DFT results

Sr₃AgAu₂ in Cmmm | DFT-r2SCAN | electrons per atom (filled shells, Ag 4d): 9.9 | band centre from the Fermi level (filled shells, Ag 4d): -5.02 eV | electrons per atom (filled shells, Au 5d): 9.9 | band centre from the Fermi level (filled shells, Au 5d): -4.59 eV
C₁₈H₄₈GeSi₄ in R3 | r2SCAN+rVV10 | electron density of states mass: 1.0 m_e | effective density of conduction states at 300 K: 2.6e+19 per cm³ | distance to the next conduction band: 0.38 eV | hole mass: 12 m_e | hole density of states mass: 8.9 m_e | effective density of valence states at 300 K: 6.7e+20 per cm³
La₂Pd₅Au₁₂ in R-3m | DFT-r2SCAN | states at the Fermi level: 0.34 per eV per atom
Ca₃Sn₂O₇ in Cmc2₁ | DFT-r2SCAN | bulk modulus: 147 GPa
K₂NaPuCl₆ in P2₁/c | r2SCAN+U | formation energy: -2.32 eV per atom
Ca₂NiRhGa in Imm2 | DFT-r2SCAN | electrons per atom (filled shells, Ni 3d): 9.0 | band centre from the Fermi level (filled shells, Ni 3d): -1.50 eV | electrons per atom (filled shells, Rh 4d): 8.7 | band centre from the Fermi level (filled shells, Rh 4d): -2.17 eV | electrons per atom (filled shells, Ga 4s): 1.5 | band centre from the Fermi level (filled shells, Ga 4s): -6.58 eV
Bi₁₄WO₂₄ in P1 | r2SCAN shifted to the HSE06 gap | onset of direct absorption at 1 per μm: 3.98 eV | theoretical onset above band gap: 0.18 eV | onset of direct absorption at 10 per μm: 4.21 eV | direct absorption at 589 nm: 0.00 per μm | efficiency of an ideal solar cell 0.5 μm thick by direct absorption: 0.1 %
Tl2CdI2F2 in I4/mmm | r2SCAN+rVV10 | electrons per atom (filled shells, I 5p): 5.3 | band centre from the valence band top (filled shells, I 5p): -1.55 eV | electrons per atom (filled shells, F 2p): 5.7 | band centre from the valence band top (filled shells, F 2p): -3.78 eV
GeAs₂O₄ in P2₁/c | DFT-r2SCAN | field gradient Vzz (Ge): -18.1 ×10²¹ V/m² | field gradient's asymmetry (Ge): 0.58 | quadrupole coupling size (Ge): 85.8 MHz | highest NQR line (Ge): 13.9 MHz
Sc2Rh in Fd-3m | DFT-r2SCAN | plasma frequency: 1.47 eV | rms Fermi velocity: 1.19 ×10⁵ m/s | resistivity times mean free path: 30.6 ×10⁻¹⁶ Ω m²
LaZn₃Ga₃ in P2₁/m | DFT-r2SCAN | unscreened plasma energy of free electrons: 3.93 eV | least unscreened plasma energy over polarisations: 3.15 eV | lowest plasmon: 12.97 eV | plasmonic quality −ε1/ε2 at 633 nm: 0.12 | sunlight absorbed by an opaque piece: 35 % | daylight through a 10 nm film: 14 %
C₁₃H₁₄N₂O₄S₂ in P2₁ | r2SCAN+rVV10 shifted to the HSE06 gap | onset of direct absorption at 1 per μm: 5.10 eV | theoretical onset above band gap: 0.20 eV | onset of direct absorption at 10 per μm: 5.13 eV | direct absorption at 589 nm: 0.00 per μm | efficiency of an ideal solar cell 0.5 μm thick by direct absorption: 0.0 %